First-principles data

4H-silicon carbide [P6₃mc], boron-silicon pair (B_C–Si_C) by r2SCAN (remark: at or just beyond a band edge in HSE06) -> transition level above valence band (+2/+1) -0.34 eV
Ga8SbAs7 [F-43m], As vacancy, site 24g at 0.0 0.25 0.25 by r²SCAN with HSE06 band edges (remark: further charges may be stable) -> transition level above valence band (+1/0) 0.91 eV, transition level below conduction band (+1/0) 0.01 eV
Bi₃SbTe₆ [R3̄m], nitrogen at the tellurium position, crystallographic site 6c, frac. coords. [0, 0, 0.21] by r²SCAN+rVV10 with HSE06 band edges -> transition level above valence band (0/-1) 0.00 eV, transition level below conduction band (0/-1) 0.71 eV
ZnAlAsSe [R3m], Dy on Zn's site by r²SCAN with HSE06 band edges (remark: 4f levels left out) -> transition level above valence band (+1/-1) 2.22 eV, transition level below conduction band (+1/-1) 0.20 eV
3R-WSe2 [R3m], Se vacancy, site 3a at 0 0 0.25 by r²SCAN+rVV10 with HSE06 band edges -> transition level above valence band (0/-1) 1.10 eV, transition level below conduction band (0/-1) 0.44 eV
walstromite (BaCa₂Si₃O₉), potassium at the barium position by r²SCAN with HSE06 band edges (remark: further charges may be stable) -> transition level above valence band (0/-1) 1.67 eV, transition level below conduction band (0/-1) 4.84 eV
CdZnS₂ [Pna2₁], nickel at the zinc position by HSE06 -> transition level above valence band (+1/0) 0.02 eV, transition level below conduction band (+1/0) 2.67 eV, transition level above valence band (0/-1) 2.37 eV, transition level below conduction band (0/-1) 0.32 eV
CaAl₂SiO₆ [Cc], manganese at the aluminum position, Wyckoff position 4a (0.3, 0.4, 0.97) by HSE06 (remark: further charges may be stable) -> transition level above valence band (+2/+1) 0.87 eV, transition level below conduction band (+2/+1) 5.77 eV, transition level above valence band (+1/0) 2.47 eV, transition level below conduction band (+1/0) 4.17 eV, transition level above valence band (0/-1) 3.81 eV, transition level below conduction band (0/-1) 2.84 eV
Cd2SeS [P3m1], Nd on Cd's site, site 1a at 0 0 0 by HSE06 (remark: 4f levels left out) -> transition level above valence band (+1/0) 1.71 eV, transition level below conduction band (+1/0) 0.02 eV
α-cadmium diphosphide, carbon at the phosphorus position, Wyckoff position 4a (0.01, 0.73, 0.15) by HSE06 -> transition level above valence band (+1/0) 0.55 eV, transition level below conduction band (+1/0) 1.57 eV, transition level above valence band (0/-1) 0.55 eV, transition level below conduction band (0/-1) 1.57 eV
K3(CO3)F [R-3c], Sr on K's site by DD-RSH-CAM (remark: further charges may be stable) -> transition level above valence band (+1/0) 8.06 eV, transition level below conduction band (+1/0) 1.19 eV, transition level above valence band (0/-1) 8.44 eV, transition level below conduction band (0/-1) 0.80 eV
Bi2CuSbO6 [P21/c], Bi on Cu's site by HSE06 (remark: further charges may be stable) -> transition level above valence band (+2/0) 1.63 eV, transition level below conduction band (+2/0) 1.24 eV
CuPt-ordered Ga2AsP [R3m], As vacancy by DD-RSH-CAM (remark: further charges may be stable) -> transition level above valence band (+1/0) 0.79 eV, transition level below conduction band (+1/0) 1.13 eV, transition level above valence band (0/-1) 0.85 eV, transition level below conduction band (0/-1) 1.07 eV, transition level above valence band (-1/-2) 1.60 eV, transition level below conduction band (-1/-2) 0.32 eV
Bi2OS2 [P4/nmm], interstitial O by r²SCAN+rVV10 with HSE06 band edges -> transition level above valence band (+4/0) 0.38 eV, transition level below conduction band (+4/0) 0.91 eV, transition level above valence band (0/-2) 0.98 eV, transition level below conduction band (0/-2) 0.31 eV
wurtz-stannite AgCd₂GaS₄, indium at the cadmium position by HSE06 (remark: further charges may be stable) -> transition level above valence band (+1/0) 2.19 eV, transition level below conduction band (+1/0) 0.03 eV
Ag₂HgSiS₄ [I4̄2m], mercury vacancy by r²SCAN with HSE06 band edges -> transition level above valence band (+2/0) 0.14 eV, transition level below conduction band (+2/0) 1.39 eV, transition level above valence band (0/-2) 0.37 eV, transition level below conduction band (0/-2) 1.16 eV
Si2N2O [Cmc21], O on N's site next to O on N's site by HSE06 (remark: the host may rearrange around O_N–O_N(-1)) -> transition level above valence band (-1/-2) 5.29 eV, transition level below conduction band (-1/-2) 1.31 eV
MgCd7O8 [P3m1], N on O's site, site 1b at 1/3 2/3 0.89 by HSE06 -> transition level above valence band (+1/0) 0.50 eV, transition level below conduction band (+1/0) 0.96 eV
wurtzite AlN [P63mc], Ge on Al's site next to a vacancy of N by HSE06 (remark: Ge_Al–v_N(+4) may not be converged; at or just beyond a band edge in HSE06) -> transition level above valence band (+4/+3) -0.07 eV, transition level below conduction band (+4/+3) 5.67 eV
CuHg2AlSe4 [I-4], Li on Hg's site, site 2c at 0 0.5 0.25 by r²SCAN+rVV10 with HSE06 band edges -> transition level above valence band (0/-1) 0.02 eV, transition level below conduction band (0/-1) 0.85 eV
Zn4P6ON12 [I-43m], C on N's site by HSE06 -> transition level above valence band (+1/0) 0.32 eV, transition level below conduction band (+1/0) 4.31 eV, transition level above valence band (0/-1) 2.36 eV, transition level below conduction band (0/-1) 2.28 eV
SrCa₃O₄ [Pm3̄m], hydrogen in an interstitial position by HSE06 -> transition level above valence band (+1/-1) 3.46 eV, transition level below conduction band (+1/-1) 1.57 eV
antiperovskite Ca₃BiN [Pm3̄m], hydrogen in an interstitial position by r²SCAN with HSE06 band edges (remark: further charges may be stable) -> transition level above valence band (+1/-1) 1.00 eV, transition level below conduction band (+1/-1) 0.05 eV
PdSe2O5 [C2/c], interstitial Li by HSE06 (remark: further charges may be stable) -> transition level above valence band (+1/0) 2.01 eV, transition level below conduction band (+1/0) 0.84 eV